Relaxed structures from a DFT study of an adlayer of CO on Al/Cu-terminated θ-CuAl2(101)

They can include metastable forms and reference structures, such as a clean host or a free molecule. Learned potentials proposed many of the starting structures, and made any amorphous part.

A slab (Al48C12Cu24O12), relaxed in rev-vdW-DF2 with the first 30 atoms held:
96
Lattice="12.0884 0 0 -3.0221 11.6434 0 0 0 25" pbc="T T F"
Al 3.979 2.763 6
Al 10.023 2.763 6
Al 0.957 6.644 6
Al 7.001 6.644 6
Al -2.065 10.525 6
Al 3.979 10.525 6
Cu 0 1.254 6.348
Cu 6.044 1.254 6.348
Cu 3.022 5.135 6.348
Cu 9.066 5.135 6.348
Cu 0 9.016 6.348
Cu 6.044 9.016 6.348
Al 0.957 3.626 6.696
Al 7.001 3.626 6.696
Al 3.979 7.507 6.696
Al 10.023 7.507 6.696
Al 0.957 11.388 6.696
Al 7.001 11.388 6.696
Al 2.065 1.235 7.896
Al 8.11 1.235 7.896
Al -0.957 5.116 7.896
Al 5.088 5.116 7.896
Al 2.065 8.997 7.896
Al 8.11 8.997 7.896
Cu 3.022 3.607 8.244
Cu 9.066 3.607 8.244
Cu 0 7.488 8.244
Cu 6.044 7.488 8.244
Cu 3.022 11.369 8.244
Cu 9.066 11.369 8.244
Al 8.104 5.982 8.518
Al 5.071 2.102 8.562
Al 11.148 2.092 8.584
Al 2.055 6.024 8.572
Al -0.997 9.826 8.597
Al 5.022 9.872 8.573
Al 7.025 3.547 9.736
Al 7.015 11.299 9.741
Al 0.925 11.392 9.703
Al 0.982 3.618 9.817
Al 3.985 7.481 9.78
Al 10.023 7.463 9.769
Cu 2.994 2.117 10.134
Cu 6.032 5.895 10.135
Cu 9.075 2.02 10.159
Cu 0.029 5.961 10.188
Cu 8.999 9.742 10.198
Cu 2.908 9.885 10.239
Al 1.12 0.374 10.287
Al 10.278 4.209 10.371
Al 4.046 4.457 10.416
Al 6.995 8.229 10.373
Al 7.05 0.563 10.487
Al 0.826 8.374 10.653
Al 8.231 5.822 11.344
Al 5.078 9.858 11.585
C 1.782 11.339 11.597
Al 11.218 1.842 11.722
O 5.727 0.854 11.774
Al 1.94 6.068 11.771
Cu 2.929 0.455 12.029
Cu 9.121 0.475 12.05
Al 4.675 2.38 12.042
Cu 6.331 4.269 12.016
Cu 3.133 8.223 11.983
Cu 8.723 8.148 12.148
Al -1.564 10.008 12.144
Cu -0.008 4.256 12.165
C 0.825 0.71 12.35
Al -1.226 6.572 12.271
Al 1.838 2.612 12.369
Al 8.277 2.863 12.422
C 9.877 4.837 12.36
C 3.388 4.879 12.395
Al 4.821 6.396 12.393
C 6.559 8.596 12.418
C -0.01 8.852 12.533
Al 7.721 10.436 12.504
O 3.252 3.625 13.087
Al 1.421 10.096 13.086
O -2.693 11.208 13.141
O 5.97 7.633 13.165
O 9.39 3.981 13.303
O -0.257 7.659 13.279
C 8.054 1.12 13.596
C 6.2 4.53 13.845
C 3.039 8.97 13.823
C 0.395 4.568 13.972
C 9.005 7.762 13.954
C 0.588 11.424 14.373
O 7.548 0.698 14.567
O 3.585 8.772 14.847
O 6.237 4.532 14.998
O 0.646 4.658 15.088
O 8.945 7.486 15.065
O 3.198 0.302 15.323

A slab (Al48C12Cu24O12), relaxed in rev-vdW-DF2 with the first 30 atoms held:
96
Lattice="12.0884 0 0 -3.0221 11.6434 0 0 0 25" pbc="T T F"
Al 3.979 2.763 6
Al 10.023 2.763 6
Al 0.957 6.644 6
Al 7.001 6.644 6
Al -2.065 10.525 6
Al 3.979 10.525 6
Cu 0 1.254 6.348
Cu 6.044 1.254 6.348
Cu 3.022 5.135 6.348
Cu 9.066 5.135 6.348
Cu 0 9.016 6.348
Cu 6.044 9.016 6.348
Al 0.957 3.626 6.696
Al 7.001 3.626 6.696
Al 3.979 7.507 6.696
Al 10.023 7.507 6.696
Al 0.957 11.388 6.696
Al 7.001 11.388 6.696
Al 2.065 1.235 7.896
Al 8.11 1.235 7.896
Al -0.957 5.116 7.896
Al 5.088 5.116 7.896
Al 2.065 8.997 7.896
Al 8.11 8.997 7.896
Cu 3.022 3.607 8.244
Cu 9.066 3.607 8.244
Cu 0 7.488 8.244
Cu 6.044 7.488 8.244
Cu 3.022 11.369 8.244
Cu 9.066 11.369 8.244
Al 11.124 2.089 8.536
Al 8.108 5.991 8.543
Al 5.074 9.888 8.546
Al 5.059 2.116 8.575
Al 2.083 5.983 8.56
Al -0.93 9.878 8.564
Al 0.979 3.548 9.8
Al 7.003 3.599 9.784
Al 10.077 7.41 9.761
Al 3.994 7.532 9.823
Al 7.04 11.296 9.777
Al 0.93 11.423 9.829
Cu 9.025 2.019 10.125
Cu 0.037 5.879 10.143
Cu 6.031 5.995 10.132
Cu 9.109 9.751 10.15
Cu 3.014 2.09 10.25
Cu 2.974 9.922 10.156
Al 10.123 4.322 10.32
Al 1.214 8.089 10.307
Al 1.067 0.424 10.374
Al 3.927 4.551 10.477
Al 7.114 8.266 10.468
Al 6.813 0.738 10.562
Al 11.187 1.974 11.503
Al 8.248 5.942 11.489
Al 5.006 9.998 11.456
Al -0.807 9.687 11.561
Cu 9.177 0.498 11.964
Cu -0.196 4.245 12.029
Cu 6.253 4.476 11.962
Cu 9.323 8.187 12.049
Cu 3.002 8.341 12.094
Cu 2.74 0.48 12.212
Al 4.569 2.535 12.187
Al 1.592 6.026 12.205
C 0.81 8.565 12.278
Al 1.794 10.509 12.339
C 0.568 0.778 12.388
Al 7.786 2.583 12.422
C 9.752 4.645 12.405
Al -1.134 6.455 12.431
Al 4.765 6.5 12.368
C 6.33 8.825 12.417
Al 7.854 10.267 12.399
C 6.105 1.259 12.527
C 3.296 5.038 12.459
Al 1.614 2.756 12.693
O 3.251 3.693 13.094
O 0.438 7.369 13.081
O 5.952 7.739 13.129
O 5.871 0.066 13.207
O 9.098 3.748 13.156
O 9.022 11.481 13.169
C 8.939 0.458 13.791
C 6.214 4.694 13.789
C 9.005 8.323 13.87
C 3.464 8.564 13.898
C 3.153 0.347 14.021
C 0.876 2.538 14.596
O 8.831 0.343 14.932
O 6.284 4.729 14.941
O 8.943 8.268 15.021
O 3.595 8.681 15.032
O 3.208 0.159 15.156
O 0.194 2.314 15.487

A slab (Al48C15Cu24O15), relaxed in rev-vdW-DF2 with the first 30 atoms held:
102
Lattice="12.0884 0 0 -3.0221 11.6434 0 0 0 25" pbc="T T F"
Al 3.979 2.763 6
Al 10.023 2.763 6
Al 0.957 6.644 6
Al 7.001 6.644 6
Al -2.065 10.525 6
Al 3.979 10.525 6
Cu 0 1.254 6.348
Cu 6.044 1.254 6.348
Cu 3.022 5.135 6.348
Cu 9.066 5.135 6.348
Cu 0 9.016 6.348
Cu 6.044 9.016 6.348
Al 0.957 3.626 6.696
Al 7.001 3.626 6.696
Al 3.979 7.507 6.696
Al 10.023 7.507 6.696
Al 0.957 11.388 6.696
Al 7.001 11.388 6.696
Al 2.065 1.235 7.896
Al 8.11 1.235 7.896
Al -0.957 5.116 7.896
Al 5.088 5.116 7.896
Al 2.065 8.997 7.896
Al 8.11 8.997 7.896
Cu 3.022 3.607 8.244
Cu 9.066 3.607 8.244
Cu 0 7.488 8.244
Cu 6.044 7.488 8.244
Cu 3.022 11.369 8.244
Cu 9.066 11.369 8.244
Al 8.107 5.983 8.509
Al 5.079 2.098 8.569
Al 11.144 2.092 8.574
Al 2.048 6.011 8.562
Al -0.996 9.841 8.606
Al 5.024 9.877 8.561
Al 7.042 3.539 9.739
Al 0.915 11.393 9.721
Al 0.984 3.612 9.789
Al 3.982 7.471 9.759
Al 10.015 7.476 9.758
Al 7.012 11.301 9.755
Cu 6.045 5.894 10.119
Cu 9.105 2.016 10.199
Cu 3.015 2.126 10.159
Cu 0.007 5.961 10.173
Cu 8.994 9.751 10.189
Cu 2.896 9.881 10.213
Al 1.053 0.429 10.298
Al 10.303 4.169 10.384
Al 6.97 8.254 10.363
Al 7.018 0.579 10.472
Al 4.112 4.392 10.451
Al 0.794 8.388 10.633
Al 8.248 5.839 11.323
Al 5.07 9.865 11.554
C 1.722 11.393 11.644
Al 1.958 6.09 11.666
O 5.708 0.862 11.774
Cu 3.118 8.245 11.946
Cu 9.086 0.446 12.04
Cu 2.881 0.482 12.031
Al 11.186 1.894 12.022
Cu 6.316 4.305 12.011
Cu 8.674 8.178 12.144
Al -1.595 10.018 12.127
Al 4.7 2.37 12.225
Cu 0.011 4.31 12.159
Al 1.843 2.664 12.345
C 9.856 4.827 12.339
Al -1.264 6.572 12.261
C 0.806 0.723 12.358
Al 8.194 2.845 12.419
C 3.376 4.932 12.377
Al 4.806 6.418 12.372
C 6.526 8.602 12.381
C -0.054 8.843 12.501
Al 7.666 10.425 12.722
O 3.215 3.699 13.092
Al 1.394 10.067 13.061
O 5.933 7.644 13.152
O -2.691 11.204 13.152
O 9.345 3.958 13.275
O -0.308 7.669 13.27
C 8.029 1.097 13.597
C 6.345 4.776 13.806
C 2.973 8.905 13.809
C 0.507 4.794 13.911
C 8.978 7.749 13.932
C 11.015 2.103 14.07
C 4.908 2.068 14.257
C 0.418 11.06 14.525
O 7.584 0.665 14.599
C 7.05 10.279 14.688
O 3.492 8.655 14.837
O 6.496 4.891 14.946
O 0.796 4.927 15.014
O 8.933 7.414 15.03
O 10.981 2.071 15.216
O 4.954 2.173 15.394
O -0.155 11.33 15.49
O 6.407 10.147 15.62

A slab (Al48C15Cu24O15), relaxed in rev-vdW-DF2 with the first 30 atoms held:
102
Lattice="12.0884 0 0 -3.0221 11.6434 0 0 0 25" pbc="T T F"
Al 3.979 2.763 6
Al 10.023 2.763 6
Al 0.957 6.644 6
Al 7.001 6.644 6
Al -2.065 10.525 6
Al 3.979 10.525 6
Cu 0 1.254 6.348
Cu 6.044 1.254 6.348
Cu 3.022 5.135 6.348
Cu 9.066 5.135 6.348
Cu 0 9.016 6.348
Cu 6.044 9.016 6.348
Al 0.957 3.626 6.696
Al 7.001 3.626 6.696
Al 3.979 7.507 6.696
Al 10.023 7.507 6.696
Al 0.957 11.388 6.696
Al 7.001 11.388 6.696
Al 2.065 1.235 7.896
Al 8.11 1.235 7.896
Al -0.957 5.116 7.896
Al 5.088 5.116 7.896
Al 2.065 8.997 7.896
Al 8.11 8.997 7.896
Cu 3.022 3.607 8.244
Cu 9.066 3.607 8.244
Cu 0 7.488 8.244
Cu 6.044 7.488 8.244
Cu 3.022 11.369 8.244
Cu 9.066 11.369 8.244
Al 8.102 5.982 8.511
Al 5.075 2.103 8.563
Al 11.152 2.096 8.582
Al 2.051 6.013 8.561
Al -0.988 9.834 8.591
Al 5.026 9.878 8.563
Al 7.03 3.55 9.732
Al 7.015 11.297 9.75
Al 0.922 11.403 9.719
Al 3.985 7.481 9.754
Al 10.017 7.464 9.756
Al 0.998 3.604 9.854
Cu 6.045 5.903 10.121
Cu 9.074 2.027 10.164
Cu 3.016 2.143 10.189
Cu 0.013 5.957 10.172
Cu 9.002 9.737 10.174
Cu 2.899 9.902 10.223
Al 1.108 0.383 10.27
Al 10.277 4.212 10.373
Al 6.97 8.258 10.365
Al 7.019 0.596 10.489
Al 4.122 4.396 10.452
Al 0.795 8.397 10.63
Al 8.238 5.851 11.328
Al 1.966 6.09 11.642
Al 5.088 9.89 11.555
C 1.748 11.392 11.64
Al 11.245 1.861 11.684
O 5.712 0.873 11.792
Cu 3.131 8.253 11.938
Cu 2.896 0.483 12.008
Cu 9.132 0.487 12.039
Cu 6.339 4.295 12.011
Cu 8.684 8.19 12.142
Al -1.599 10.027 12.14
Cu 0.021 4.268 12.159
C 0.797 0.694 12.297
Al 4.684 2.376 12.251
Al -1.243 6.572 12.254
Al 8.255 2.861 12.438
C 9.865 4.84 12.354
C 3.403 4.968 12.374
Al 4.837 6.436 12.364
C 6.538 8.621 12.385
C -0.055 8.86 12.508
Al 1.831 2.593 12.643
Al 7.66 10.443 12.736
Al 1.42 10.053 13.038
O 3.243 3.766 13.1
O -2.713 11.218 13.133
O 5.956 7.656 13.158
O 9.384 3.985 13.297
O -0.298 7.675 13.263
C 8.102 1.106 13.611
C 6.349 4.772 13.804
C 3.014 8.871 13.794
C 0.398 4.776 13.925
C 8.994 7.741 13.925
C 4.901 2.08 14.276
O 7.633 0.68 14.605
C 1.616 1.971 14.592
C 7.069 10.261 14.711
C 0.734 10.905 14.731
O 3.513 8.642 14.836
O 6.499 4.891 14.944
O 0.622 5.013 15.027
O 8.953 7.401 15.022
O 4.986 2.177 15.413
O 1.313 1.472 15.576
O 6.433 10.104 15.643
O 0.379 11.048 15.817

A slab (Al48C15Cu24O15), relaxed in rev-vdW-DF2 with the first 30 atoms held:
102
Lattice="12.0884 0 0 -3.0221 11.6434 0 0 0 25" pbc="T T F"
Al 3.979 2.763 6
Al 10.023 2.763 6
Al 0.957 6.644 6
Al 7.001 6.644 6
Al -2.065 10.525 6
Al 3.979 10.525 6
Cu 0 1.254 6.348
Cu 6.044 1.254 6.348
Cu 3.022 5.135 6.348
Cu 9.066 5.135 6.348
Cu 0 9.016 6.348
Cu 6.044 9.016 6.348
Al 0.957 3.626 6.696
Al 7.001 3.626 6.696
Al 3.979 7.507 6.696
Al 10.023 7.507 6.696
Al 0.957 11.388 6.696
Al 7.001 11.388 6.696
Al 2.065 1.235 7.896
Al 8.11 1.235 7.896
Al -0.957 5.116 7.896
Al 5.088 5.116 7.896
Al 2.065 8.997 7.896
Al 8.11 8.997 7.896
Cu 3.022 3.607 8.244
Cu 9.066 3.607 8.244
Cu 0 7.488 8.244
Cu 6.044 7.488 8.244
Cu 3.022 11.369 8.244
Cu 9.066 11.369 8.244
Al 8.08 5.967 8.528
Al 5.081 2.116 8.573
Al 11.159 2.103 8.588
Al 2.061 6.013 8.552
Al -0.99 9.828 8.587
Al 5.034 9.879 8.568
Al 0.93 11.392 9.687
Al 7.025 3.564 9.779
Al 3.992 7.488 9.777
Al 10.01 7.46 9.756
Al 7.031 11.305 9.761
Al 0.994 3.61 9.856
Cu 2.993 2.12 10.14
Cu 9.09 2.035 10.164
Cu 6.006 5.907 10.186
Cu 0.015 5.965 10.173
Cu 9.024 9.748 10.177
Cu 2.906 9.857 10.223
Al 1.127 0.382 10.272
Al 7.137 0.501 10.439
Al 10.265 4.234 10.379
Al 4.09 4.384 10.414
Al 6.992 8.247 10.367
Al 0.799 8.396 10.65
Al 8.191 5.86 11.357
Al 2.091 6.107 11.468
Al 5.133 9.869 11.581
C 1.798 11.296 11.569
O 5.82 0.75 11.729
Al 11.284 1.877 11.698
Al 4.786 2.24 11.946
Cu 2.968 0.49 12.006
Cu 3.193 8.257 12.012
Cu 9.171 0.494 12.066
Cu 0.035 4.281 12.134
Cu 6.227 4.286 12.107
Cu 8.73 8.203 12.125
Al -1.55 10.035 12.135
C 0.854 0.7 12.3
Al -1.23 6.572 12.257
Al 8.267 2.878 12.38
C 3.47 4.886 12.37
C 9.82 4.869 12.352
C 6.621 8.647 12.4
C -0.011 8.861 12.543
Al 1.886 2.579 12.659
Al 4.809 6.489 12.668
Al 7.721 10.465 12.736
Al 1.449 10.066 13.057
O -2.652 11.226 13.141
O 3.02 3.935 13.213
O 6.07 7.709 13.21
O 9.338 4.011 13.296
O -0.307 7.68 13.28
C 8.079 1.139 13.582
C 3.198 9.122 13.772
C 0.323 4.774 13.92
C 9.033 7.746 13.91
C 6.277 4.296 13.968
O 7.557 0.786 14.575
C 1.592 1.99 14.626
C 4.171 6.273 14.685
C 7.144 10.39 14.728
C 0.996 11.203 14.67
O 3.804 9.138 14.791
O 0.439 5.004 15.038
O 8.962 7.41 15.008
O 6.422 4.078 15.093
O 1.247 1.467 15.58
O 3.533 5.96 15.573
O 6.536 10.343 15.691
O 0.854 11.593 15.743

A slab (Al48C18Cu24O18), relaxed in rev-vdW-DF2 with the first 30 atoms held:
108
Lattice="12.0884 0 0 -3.0221 11.6434 0 0 0 25" pbc="T T F"
Al 3.979 2.763 6
Al 10.023 2.763 6
Al 0.957 6.644 6
Al 7.001 6.644 6
Al -2.065 10.525 6
Al 3.979 10.525 6
Cu 0 1.254 6.348
Cu 6.044 1.254 6.348
Cu 3.022 5.135 6.348
Cu 9.066 5.135 6.348
Cu 0 9.016 6.348
Cu 6.044 9.016 6.348
Al 0.957 3.626 6.696
Al 7.001 3.626 6.696
Al 3.979 7.507 6.696
Al 10.023 7.507 6.696
Al 0.957 11.388 6.696
Al 7.001 11.388 6.696
Al 2.065 1.235 7.896
Al 8.11 1.235 7.896
Al -0.957 5.116 7.896
Al 5.088 5.116 7.896
Al 2.065 8.997 7.896
Al 8.11 8.997 7.896
Cu 3.022 3.607 8.244
Cu 9.066 3.607 8.244
Cu 0 7.488 8.244
Cu 6.044 7.488 8.244
Cu 3.022 11.369 8.244
Cu 9.066 11.369 8.244
Al 2.08 6.01 8.547
Al 8.103 5.996 8.508
Al 5.094 2.091 8.568
Al 11.126 2.1 8.566
Al -1.009 9.825 8.603
Al 5.044 9.898 8.559
Al 0.907 11.363 9.691
Al 1.003 3.564 9.763
Al 7.022 3.598 9.76
Al 3.982 7.507 9.756
Al 10.037 7.473 9.802
Al 7.029 11.343 9.775
Cu 6.005 5.935 10.132
Cu 3.015 2.077 10.161
Cu 9.078 2.079 10.204
Cu 0.061 5.949 10.162
Cu 9.045 9.764 10.229
Cu 2.887 9.866 10.221
Al 1.047 0.408 10.301
Al 4.222 4.228 10.314
Al 6.955 8.307 10.351
Al 6.99 0.593 10.465
Al 10.308 4.245 10.467
Al 0.845 8.332 10.623
Al 8.101 5.946 11.305
Al 2.276 5.958 11.48
Al 5.065 9.902 11.531
C 1.696 11.379 11.605
O 5.682 0.853 11.777
Cu 2.854 0.461 12.009
Cu 9.059 0.503 12.037
Al 11.215 2.022 11.957
Cu 0.339 4.325 12.037
Cu 3.148 8.231 11.992
Cu 8.706 8.249 12.126
Cu 6.07 4.43 12.156
C 0.77 0.77 12.291
Al 4.644 2.305 12.305
C 3.822 4.738 12.262
C 9.529 4.983 12.336
Al -1.176 6.412 12.298
Al 8.038 2.877 12.358
C 6.574 8.696 12.378
C 0.059 8.772 12.478
Al -1.557 9.996 12.526
Al 1.897 2.594 12.694
Al 4.77 6.581 12.68
Al 7.655 10.497 12.691
Al 1.459 10.05 13.019
O 3.389 3.683 13.136
O 9.197 3.983 13.214
O 6.031 7.777 13.217
O -2.777 11.334 13.151
O -0.325 7.654 13.257
C 8.029 1.117 13.589
C 3.236 9.159 13.726
C 0.271 4.851 13.823
C 8.819 7.511 13.837
C 10.902 2.219 13.994
C 6.531 4.747 13.961
C 4.999 2.094 14.319
O 7.634 0.761 14.641
C 1.873 1.94 14.644
C 4.014 6.31 14.615
O 3.875 9.208 14.725
C -1.521 9.516 14.677
C 7.125 10.421 14.703
C 1.099 10.961 14.785
O 8.667 7.056 14.884
O 0.431 5.005 14.96
O 10.73 2.188 15.129
O 6.786 4.705 15.083
O 5.137 2.253 15.444
O 3.366 6.038 15.511
O 1.659 1.459 15.662
O 6.567 10.389 15.695
O -1.443 9.418 15.81
O 1.049 11.152 15.92

A slab (Al48C18Cu24O18), relaxed in rev-vdW-DF2 with the first 30 atoms held:
108
Lattice="12.0884 0 0 -3.0221 11.6434 0 0 0 25" pbc="T T F"
Al 3.979 2.763 6
Al 10.023 2.763 6
Al 0.957 6.644 6
Al 7.001 6.644 6
Al -2.065 10.525 6
Al 3.979 10.525 6
Cu 0 1.254 6.348
Cu 6.044 1.254 6.348
Cu 3.022 5.135 6.348
Cu 9.066 5.135 6.348
Cu 0 9.016 6.348
Cu 6.044 9.016 6.348
Al 0.957 3.626 6.696
Al 7.001 3.626 6.696
Al 3.979 7.507 6.696
Al 10.023 7.507 6.696
Al 0.957 11.388 6.696
Al 7.001 11.388 6.696
Al 2.065 1.235 7.896
Al 8.11 1.235 7.896
Al -0.957 5.116 7.896
Al 5.088 5.116 7.896
Al 2.065 8.997 7.896
Al 8.11 8.997 7.896
Cu 3.022 3.607 8.244
Cu 9.066 3.607 8.244
Cu 0 7.488 8.244
Cu 6.044 7.488 8.244
Cu 3.022 11.369 8.244
Cu 9.066 11.369 8.244
Al 8.097 5.991 8.513
Al 5.092 2.107 8.577
Al 11.126 2.109 8.569
Al 2.068 6.004 8.551
Al -0.988 9.838 8.597
Al 5.03 9.877 8.562
Al 0.917 11.377 9.695
Al 1 3.569 9.777
Al 6.997 3.601 9.764
Al 3.961 7.478 9.764
Al 10.054 7.452 9.793
Al 7.016 11.349 9.753
Cu 5.98 5.935 10.145
Cu 9.027 9.775 10.147
Cu 3.034 2.111 10.168
Cu 9.062 2.07 10.187
Cu 0.119 5.927 10.224
Cu 2.893 9.862 10.226
Al 1.023 0.482 10.283
Al 6.97 8.296 10.339
Al 4.095 4.347 10.365
Al 7.011 0.575 10.458
Al 10.302 4.226 10.472
Al 0.907 8.284 10.651
Al 8.058 5.939 11.333
Al 5.106 9.895 11.541
C 1.719 11.373 11.613
O 5.714 0.836 11.778
Cu 2.889 0.479 11.978
Cu 9.105 0.485 12.03
Al 2.146 5.994 11.963
Cu 3.222 8.246 12.009
Al 11.243 1.951 12.056
Cu 0.28 4.227 12.086
Cu 8.771 8.223 12.057
Al -1.513 10.019 12.073
Cu 6.057 4.418 12.165
C 0.835 0.71 12.32
Al 4.679 2.297 12.306
Al 8.04 2.842 12.329
C 3.8 4.771 12.346
C 9.47 4.967 12.331
Al -1.22 6.381 12.277
C 6.653 8.706 12.366
C -0.005 8.792 12.474
Al 1.928 2.585 12.746
Al 4.85 6.585 12.731
Al 7.721 10.486 12.682
Al 1.432 10.035 13.014
O -2.642 11.175 13.117
O 3.449 3.636 13.186
O 9.201 3.929 13.189
O -0.325 7.619 13.204
O 6.135 7.787 13.222
C 8.053 1.096 13.577
C 3.241 9.24 13.722
C -0.186 4.612 13.863
C 1.822 6.55 13.924
C 9.076 7.815 13.86
C 6.606 4.603 13.965
C 10.909 1.95 14.09
C 4.977 1.922 14.328
O 7.696 0.753 14.645
C 1.832 2 14.705
O 3.867 9.287 14.73
C 7.165 10.394 14.692
C 0.691 10.797 14.737
C 4.661 6.401 14.85
O -0.315 4.677 15.011
O 1.755 6.791 15.049
O 9.003 7.526 14.97
O 6.952 4.479 15.059
O 10.653 1.891 15.209
O 5.106 1.986 15.463
O 6.591 10.338 15.672
O 1.614 1.599 15.756
O 0.296 10.878 15.814
O 4.509 6.291 15.969

A slab (Al48C18Cu24O18), relaxed in rev-vdW-DF2 with the first 30 atoms held:
108
Lattice="12.0884 0 0 -3.0221 11.6434 0 0 0 25" pbc="T T F"
Al 3.979 2.763 6
Al 10.023 2.763 6
Al 0.957 6.644 6
Al 7.001 6.644 6
Al -2.065 10.525 6
Al 3.979 10.525 6
Cu 0 1.254 6.348
Cu 6.044 1.254 6.348
Cu 3.022 5.135 6.348
Cu 9.066 5.135 6.348
Cu 0 9.016 6.348
Cu 6.044 9.016 6.348
Al 0.957 3.626 6.696
Al 7.001 3.626 6.696
Al 3.979 7.507 6.696
Al 10.023 7.507 6.696
Al 0.957 11.388 6.696
Al 7.001 11.388 6.696
Al 2.065 1.235 7.896
Al 8.11 1.235 7.896
Al -0.957 5.116 7.896
Al 5.088 5.116 7.896
Al 2.065 8.997 7.896
Al 8.11 8.997 7.896
Cu 3.022 3.607 8.244
Cu 9.066 3.607 8.244
Cu 0 7.488 8.244
Cu 6.044 7.488 8.244
Cu 3.022 11.369 8.244
Cu 9.066 11.369 8.244
Al 2.064 5.988 8.543
Al 8.124 5.981 8.534
Al 5.044 2.078 8.578
Al 11.101 2.056 8.575
Al 5.04 9.846 8.588
Al -1.001 9.856 8.594
Al 0.965 3.596 9.718
Al 7.011 3.565 9.72
Al 3.999 7.451 9.796
Al 10.041 7.469 9.793
Al 6.96 11.335 9.752
Al 0.913 11.37 9.759
Cu 0.02 5.913 10.14
Cu 6.088 5.901 10.132
Cu 9.023 2.024 10.198
Cu 2.962 2.079 10.211
Cu 8.954 9.834 10.222
Cu 2.914 9.857 10.21
Al 10.303 4.182 10.299
Al 1.004 0.511 10.427
Al 7.031 0.527 10.441
Al 4.181 4.334 10.4
Al 0.98 8.24 10.437
Al 7.046 8.194 10.419
Al 8.279 5.84 11.474
Al 2.017 5.96 11.577
Al -1.101 9.769 11.622
Al 5.003 9.759 11.571
C 7.869 11.334 11.621
C 1.82 11.378 11.633
O 11.802 0.843 11.728
O 5.742 0.887 11.734
Cu 3.065 8.185 12.018
Cu 8.952 0.345 12.124
Cu 2.904 0.363 12.116
Cu 6.276 4.362 12.06
Cu 9.034 8.147 12.057
Al 4.705 2.355 12.229
Cu 0.01 4.404 12.183
C 9.89 4.71 12.231
Al 10.763 2.271 12.278
Al 1.873 2.8 12.321
Al 8.034 2.783 12.344
C 3.486 4.84 12.295
C 6.518 8.55 12.392
C 0.411 8.612 12.416
Al 4.677 6.433 12.694
Al -1.408 6.529 12.747
O 9.476 3.625 13.123
O 3.301 3.659 13.095
Al 1.561 10.076 13.075
Al 7.592 10.064 13.087
O 6.014 7.546 13.161
O -0.015 7.566 13.198
C 1.716 1.116 13.53
C 7.771 1.123 13.543
C 3.28 9.163 13.779
C 9.302 9.178 13.821
C 6.426 4.68 13.892
C 0.46 4.715 14.007
C 10.885 1.918 14.338
C 4.789 1.982 14.283
O 1.156 0.708 14.492
O 7.182 0.72 14.488
C 10.031 6.235 14.703
C 4.056 6.265 14.693
O 4 9.163 14.722
O -2.07 9.146 14.767
C 0.754 10.792 14.77
C 6.746 10.779 14.759
O 6.795 4.637 14.991
O 0.924 4.617 15.06
O 4.66 2.133 15.409
O 10.751 2.069 15.463
O 3.523 6.037 15.672
O 9.48 6.023 15.676
O 0.331 10.979 15.819
O 6.304 10.959 15.801

A slab (Al48C18Cu24O18), relaxed in rev-vdW-DF2 with the first 30 atoms held:
108
Lattice="12.0884 0 0 -3.0221 11.6434 0 0 0 25" pbc="T T F"
Al 3.979 2.763 6
Al 10.023 2.763 6
Al 0.957 6.644 6
Al 7.001 6.644 6
Al -2.065 10.525 6
Al 3.979 10.525 6
Cu 0 1.254 6.348
Cu 6.044 1.254 6.348
Cu 3.022 5.135 6.348
Cu 9.066 5.135 6.348
Cu 0 9.016 6.348
Cu 6.044 9.016 6.348
Al 0.957 3.626 6.696
Al 7.001 3.626 6.696
Al 3.979 7.507 6.696
Al 10.023 7.507 6.696
Al 0.957 11.388 6.696
Al 7.001 11.388 6.696
Al 2.065 1.235 7.896
Al 8.11 1.235 7.896
Al -0.957 5.116 7.896
Al 5.088 5.116 7.896
Al 2.065 8.997 7.896
Al 8.11 8.997 7.896
Cu 3.022 3.607 8.244
Cu 9.066 3.607 8.244
Cu 0 7.488 8.244
Cu 6.044 7.488 8.244
Cu 3.022 11.369 8.244
Cu 9.066 11.369 8.244
Al 2.075 6.008 8.537
Al 8.1 6.001 8.511
Al 5.109 2.08 8.571
Al 11.105 2.087 8.57
Al -0.998 9.843 8.609
Al 5.042 9.905 8.559
Al 1.001 3.555 9.745
Al 7.027 3.606 9.746
Al 3.979 7.506 9.743
Al 0.944 11.343 9.711
Al 10.012 7.486 9.794
Al 6.993 11.355 9.788
Cu 3.036 2.074 10.143
Cu 6.011 5.954 10.143
Cu 9.055 2.062 10.201
Cu 0.047 5.934 10.151
Cu 8.966 9.786 10.158
Al 1.003 0.491 10.288
Al 4.271 4.199 10.312
Cu 2.948 9.85 10.294
Al 6.84 8.387 10.395
Al 7.063 0.506 10.503
Al 10.325 4.205 10.482
Al 0.789 8.332 10.613
Al 8.109 5.97 11.309
Al 2.276 5.858 11.429
C 1.742 11.359 11.633
O 5.732 0.826 11.79
Al 4.954 9.933 11.931
Cu 2.901 0.476 11.972
Cu 0.366 4.286 12.037
Cu 3.057 8.102 11.953
Cu 9.113 0.557 12.126
Al 11.259 2.01 12.087
Cu 8.665 8.266 12.095
Al -1.597 10.051 12.067
Cu 6.083 4.43 12.162
C 0.83 0.738 12.326
Al 4.695 2.283 12.309
Al 8.067 2.919 12.323
C 3.859 4.724 12.278
C 9.526 4.993 12.324
Al -1.165 6.384 12.278
C 6.576 8.709 12.435
C -0.12 8.819 12.444
Al 1.939 2.574 12.733
Al 4.786 6.575 12.721
Al 7.682 10.506 12.751
Al 1.366 9.995 12.98
O 3.452 3.644 13.135
O -2.653 11.221 13.134
O 9.249 3.976 13.2
O -0.404 7.671 13.217
O 6.043 7.761 13.287
C 8.241 1.314 13.725
C 0.361 4.903 13.797
C 2.478 8.369 13.778
C 6.65 4.761 13.938
C 9.05 7.813 13.875
C 4.537 10.118 13.937
C 11.054 2.282 14.118
C 5.097 1.976 14.306
C 1.939 1.957 14.689
C 4.265 6.006 14.735
O 2.442 7.865 14.849
C 7.452 10.597 14.832
C 0.841 10.8 14.752
O 8.113 1.249 14.892
O 0.583 5.104 14.915
O 7.056 4.74 15.016
O 9.005 7.518 14.984
O 4.44 10.195 15.08
O 10.884 2.35 15.252
O 5.292 2.005 15.434
O 3.921 5.377 15.616
O 1.753 1.525 15.734
O 7.204 10.805 15.923
O 0.596 10.913 15.87
